| Compound | Case | Theory | Remark | Result |
|---|---|---|---|---|
| Si₃N₄ on polar-face Al₀.₂₅Ga₀.₇₅N | N vacancy (charge +1; 0.8 Å into the Al0.25Ga0.75N from the interface at the N face (000-1) of Al0.25Ga0.75N; nearest its centre are Si at 1.7 Å, Ga at 1.9 Å and Ga at 2.0 Å) in a stack | PBEsol on HSE06 geometries | atoms' shifts narrowly missed their lab check; one small model of the interface | defect-induced initial-state ΔEB(N 1s) for one atom at a distance of 3.0 Å from the defect center 0.34 eV; change in N 1s binding energy on introducing the defect (initial-state model, 2-atom average at 3.1 Å from the defect centre) 0.58 eV; defect-induced initial-state ΔEB(Ga 2p) for one atom at a distance of 3.1 Å from the defect center 0.43 eV; initial-state defect-induced N 1s BE shift (mean of 2 atoms, 3.2 Å from the defect's centre, 3rd highest of 3 sorts there) 0.43 eV; defect-induced initial-state N 1s core-level shift averaged over 2 atoms at 3.2 Å from the defect centre, 2nd highest of the 3 groups at that distance 0.58 eV; defect-induced ΔEB(N 1s) (initial state, one atom 3.2 Å from the defect center, highest of 3 distinct values there) 0.68 eV |
| Si₃N₄ with an overlayer of SiO₂ | N dangling bond (backed by two Si) (charge +1; spin moment 2 μB; 4.5 Å into the amorphous Si3N4 from the interface; nearest its centre are N at 0.0 Å, Si at 1.7 Å and Si at 1.7 Å) in a stack | PBEsol on HSE06 geometries | atoms' shifts narrowly missed their lab check; one small model of the interface; its carriers may lie in a trap of the stack's own; this charge may be bound only by the small cell | defect-induced initial-state ΔEB(N 1s) for one atom at a distance of 0.0 Å from the defect center 0.43 eV; initial-state Si 2p BE shift due to the defect for the atom with the lower of 2 distinct values 1.7 Å from its center 0.07 eV; defect-induced Si 2p core-level binding energy shift (initial-state approximation, single atom at 1.7 Å from the defect centre, higher-valued of 2 groups there) 0.28 eV; mean defect-induced chemical shift of the nitrogen 1s binding energy (initial state, 3 atoms, lower-valued of 2 environments at 2.8 Å from the defect centre) 0.31 eV; defect-induced N 1s core-level binding energy shift (initial-state approximation, single atom at 2.8 Å from the defect centre, higher-valued of 2 groups there) 0.87 eV; initial-state N 1s core-electron binding energy shift (ΔCEBE) induced by the defect on one atom lying 2.9 Å from its centre, the 3rd of 3 classes at that radius from highest to lowest value 0.30 eV |
| metal-insulator-metal stack of monoclinic (001) HfO₂ with (111) TiN electrodes | O vacancy (0.9 Å outside the electrode's outer plane; nearest its centre are Hf at 1.8 Å, Ti at 1.9 Å and Ti at 2.0 Å) in a stack | PBEsol on r2SCAN geometries | atoms' shifts narrowly missed their lab check; one small model of the interface | defect-induced initial-state ΔEB(N 1s) for one atom at a distance of 2.7 Å from the defect center 0.01 eV; defect-induced initial-state ΔEB(N 1s) for one atom at a distance of 2.8 Å from the defect center -0.02 eV; defect-induced initial-state ΔEB(O 1s) for one atom at a distance of 2.8 Å from the defect center -0.02 eV; defect-induced initial-state ΔEB(O 1s) for one atom at a distance of 2.9 Å from the defect center 0.09 eV; change in O 1s binding energy on introducing the defect (initial-state model, 2-atom average at 3.1 Å from the defect centre) 0.06 eV; defect-induced initial-state ΔEB(Ti 2p) for one atom at a distance of 3.3 Å from the defect center 0.01 eV |